monoclinic HfO2 in P21/c, interstitial Mo, net spin 1 μB at charge -3 and 0 μB at charge -4 | DD-r2SCAN (remark: one charge is never the lowest (negative U); such values missed their lab check) | vertical photoionization energy for electron emission from charge state -4 1.44 eV